Simulation summary

- orthorhombic FeCuGe4 (space group Fmmm), molybdenum substituting for iron (MoFe), 1 in 4: DFT-PBEsol substitutional energy 0.81 eV
- tetragonal Ta3W4Mo(110) surface (space group P4/mmm), 4.5 Å film: DFT-r2SCAN average nearest-neighbor distance 2.629 Å, geometric slab thickness excluding atomic radii 2.199 Å, shortest interatomic distance 2.555 Å
- monoclinic Ca2Ti3O8(110) surface (space group C2/m), 5.2 Å film: DFT-HSE06 average nearest-neighbor distance 1.877 Å, geometric slab thickness excluding atomic radii 4.799 Å, shortest interatomic distance 1.698 Å
- tetragonal MgSc5Pt4 (space group P4/mmm): PET-MAD-S 1.6 (machine-learned potential) (remark: without LO-TO splitting) maximum zone-center phonon frequency (no LO-TO splitting) 285 cm-1
- monoclinic InGa3Te2Se2 (space group Cm), 2D sheet, 2 layers: SevenNet-l3i5+D3(BJ) (machine-learned potential) cleaving energy 0.27 J m-2
- orthorhombic HfZrZn4(100) surface (space group Immm), 8.5 Å film: DFT-HSE06 (remark: doubtful: it includes the strain energy of another functional's geometry) E_surf 1.77 J m-2
- monoclinic MgPd3P (space group P21/m): SOGGA (remark: doubtful: it includes the strain energy of another functional's geometry) E_form -0.59 eV/atom
- LiCa2TcH6 (space group Fm-3m): r2SCAN+rVV10 theoretical largest energy gap near the Fermi level 2.396 eV, theoretical E_LUMO − E_HOMO 2.396 eV
- trigonal HfZrTiTe6 (space group P3m1), tantalum substituting for hafnium (TaHf), 1 in 4: rVV10 density of states within about 0.4 eV of the Fermi energy 0.460 states/eV per atom
- monoclinic HfTeSe4 (space group C2/m), 2D sheet, 3 layers: DFT-r2SCAN ionization energy 5.60 eV
- cubic CsInBr3(110) surface (space group Fm-3m), 12.1 Å film: HISS ionization energy 5.98 eV
- monoclinic YHOSe(100) surface (space group P21/m), 10.3 Å film: DFT-r2SCAN theoretical minimum direct band gap 2.985 eV
- hexagonal YHBrI (space group P63mc), 2D sheet, 4 layers: rVV10 theoretical E_gap 2.67 eV
- cubic MgPd2Ga (space group Fm-3m): optPBE-vdW density of states within about 0.4 eV of the Fermi energy 0.404 states/eV per atom
- Ti2AlN (space group R3m): r2SCAN+SOC density of states within about 0.4 eV of the Fermi energy 0.429 states/eV per atom
- tetragonal Pr2BiO2(100) surface (space group I4/mmm), 5.9 Å film: DFT-PBEsol E_surf 0.93 J m-2
- Zr3Ga3Al, film, in (100) orientation,, about 10 Å thick (on the ordered crystal's own axes): DFT-PBEsol lattice parameter a 3.939 Å, lattice parameter b 13.30 Å, average nearest-neighbor distance 2.644 Å, out-of-plane distance between the outermost atoms 9.400 Å
- CaPS3, selenium substituting for phosphorus (SeP) in a sheet, 1 in 6: PBEsol+D3(BJ) (remark: doubtful: the cell's symmetry or starting geometry may have kept it from a lower structure) electron affinity (EA) 5.75 eV
- monoclinic Rb3As2(110) surface (space group C2/c), 18.9 Å film: r2SCAN+SOC theoretical E_gap 0.00 eV
- TaIrSi (space group Pnma), neutral Ta-on-Ir antisite, 24-atom cell: DFT-r2SCAN density of states within about 0.4 eV of the Fermi energy 0.374 states/eV per atom
- tetragonal MgHfIr2 (space group P4/mmm), cadmium substituting for magnesium (CdMg), 1 in 8: DFT-r2SCAN substitutional energy 1.12 eV
- trigonal BaOsCoO6 (space group P312), neutral barium self-interstitial (Ba_i), 27-atom cell: DFT-PBEsol (remark: doubtful: the moment doesn't fit the electron count, so bands are partly filled on this k-mesh) total magnetization of the cell 0.852 μB, largest single-site spin moment (m_max) 0.178 μB
- tetragonal SrHfO3 (space group I4/mcm): GW (G0W0@HSE06) theoretical E_gap 6.39 eV [experimental value: SrHfO3 (cubic perovskite, Pm-3m): band gap 6.1 eV]
- Ca3Au4Ge2 (space group C2/m), (001) surface, 15.9 Å film: DFT-r2SCAN average nearest-neighbor distance 2.699 Å, geometric slab thickness excluding atomic radii 13.53 Å, shortest interatomic distance 2.454 Å